Q: What does r2SCAN meta-GGA give for LaNi2H7 (P6/mmm)?
A: The mass density is 5.60 g/cm3, the energy above the convex hull of competing phases is 140 meV atom⁻¹, the cohesive energy Ec is 3.24 eV atom⁻¹ and the total density of states (TDOS) at EF is 0.15 per eV per atom.

Task: estimate the r2SCAN meta-GGA result for YbSnO3 (R-3, no. 148).
Answer: mass density 8.25 g/cm3, cohesive energy Ec 5.21 eV atom⁻¹ and total density of states (TDOS) at EF 0.77 per eV per atom

Task: estimate the r2SCAN+rVV10 result for K2CuP2O7 (P-421m, no. 113).
Answer: mass density 2.99 g/cm3, energy above the convex hull of competing phases -2 meV atom⁻¹ and cohesive energy Ec 4.98 eV atom⁻¹

Q: What does r2SCAN meta-GGA give for Cs3GdCu2S4 (R-3m, no. 166)?
A: The mass density is 4.97 g/cm3, the energy above the convex hull of competing phases is 56 meV atom⁻¹ and the cohesive energy Ec is 3.88 eV atom⁻¹.

Q: What does r2SCAN meta-GGA give for Sr2YTaO6 (P21/c, no. 14)?
A: The mass density is 6.38 g/cm3, the energy above the convex hull of competing phases is -50 meV atom⁻¹ and the cohesive energy Ec is 6.74 eV atom⁻¹.

Q: What does r2SCAN meta-GGA give for Ta2Co (I4/mcm)?
A: The mass density is 15.23 g/cm3, the energy above the convex hull of competing phases is -42 meV atom⁻¹, the cohesive energy Ec is 7.06 eV atom⁻¹ and the total density of states (TDOS) at EF is 0.80 per eV per atom.

Q: What does r2SCAN meta-GGA give for CaPd3Ti4O12 (Im-3, no. 204)?
A: The mass density is 5.86 g/cm3, the energy above the convex hull of competing phases is 80 meV atom⁻¹ and the cohesive energy Ec is 5.82 eV atom⁻¹.

Task: estimate the DFT (PBE) result for SrS2O7 (C2/c, no. 15).
Answer: mass density 2.52 g/cm3, energy above the convex hull of competing phases 22 meV atom⁻¹ and cohesive energy Ec 4.73 eV atom⁻¹

Task: estimate the r2SCAN meta-GGA result for Lu2Co12P7 (P-6).
Answer: mass density 8.71 g/cm3, energy above the convex hull of competing phases 1 meV atom⁻¹, cohesive energy Ec 4.97 eV atom⁻¹ and total density of states (TDOS) at EF 0.37 per eV per atom

Q: What does r2SCAN+D4 give for La3SbO3F3 (R-3m, no. 166)?
A: The mass density is 5.90 g/cm3 and the energy above the convex hull of competing phases is 39 meV atom⁻¹.

Q: What does r2SCAN meta-GGA give for TiTaGeC (P63mc, no. 186) (no spin)?
A: The mass density is 9.53 g/cm3, the cohesive energy Ec is 6.76 eV atom⁻¹ and the total density of states (TDOS) at EF is 0.47 per eV per atom.

Q: What does DFT (PBE) give for ZrB (R-3m, no. 166)?
A: The mass density is 6.09 g/cm3, the energy above the convex hull of competing phases is 32 meV atom⁻¹, the cohesive energy Ec is 6.95 eV atom⁻¹ and the total density of states (TDOS) at EF is 0.33 per eV per atom.
In the lab, ZrB (NaCl type, Fm-3m) shows a density of 6.5 g/cm³.